First-principles data

HSE06 on r2SCAN geometries (VASP) run on Si (Fd-3m), interstitial Cu at the coherent twin boundary on (111), charge +1, relative to its lowest site in the bulk (remark: not checked against measurements) finished: E_seg (2.8 Å from the fault midplane, coordinated by 4 Si) = -0.023 eV
PBEsol on rescaled r2SCAN geometries (VASP) run on indium monophosphide (InP) (F-43m), Bi_P at the (111) intrinsic stacking fault, charge 0, relative to its site in the bulk (remark: not checked against measurements) finished: site energy at 0.4 Å from the fault center toward the anion face (hexagonal stacking) = -0.006 eV, site energy ΔE in a hexagonal (h) stacking environment, 3.0 Å from the centre of the planar defect towards the cation-terminated face = -0.007 eV
r2SCAN (VASP) run on gallium(III) antimonide (GaSb) (F-43m), Al substituting for Ga at the (110) antiphase boundary, charge 0, relative to its site in the bulk (remark: not checked against measurements) finished: site energy at 1.0 Å from the fault center with 1 Ga and 3 Sb neighbors = 0.143 eV, E_seg (3.3 Å from the fault midplane, coordinated by 4 Sb) = 0.004 eV, E_seg (5.4 Å from the fault midplane, coordinated by 4 Sb) = 0.001 eV
r2SCAN (VASP) run on gallium monoarsenide (GaAs) (F-43m), Ca substituting for Ga at the (110) antiphase boundary, after sliding sideways from the ideal structure, charge -1, relative to its site in the bulk (remark: not checked against measurements; the reference site may not be converged) finished: site energy at 0.9 Å from the fault center with 1 Ga and 3 As neighbors = 0.918 eV, E_seg (3.0 Å from the fault midplane, coordinated by 4 As) = -0.241 eV, E_seg (5.0 Å from the fault midplane, coordinated by 4 As) = 0.009 eV, E_seg (7.0 Å from the fault midplane, coordinated by 4 As) = -0.141 eV